Q: What does TM give for Nb2Pt9Al [P4/mmm]?
A: The density of electronic states g(E) within roughly 0.4 eV on either side of the Fermi level is 0.747 states/eV per atom.

Q: What does HISS give for indium on the aluminum site (site 6 of 10) in AgAl$_5$ [No. 156] (1 out of 40)?
A: The density of electronic states g(E) within roughly 0.4 eV on either side of the Fermi level is 0.311 states/eV per atom.

Q: What does DFT (LDA) give for Hf4Nb2Al3C3 [C2/c]?
A: The density of electronic states g(E) within roughly 0.4 eV on either side of the Fermi level is 0.358 states/eV per atom.

Task: estimate the hybrid DFT (HSE06) result for In$_3$Te$_4$ [No. 215].
Answer: density of electronic states g(E) within roughly 0.4 eV on either side of the Fermi level 0.468 states/eV per atom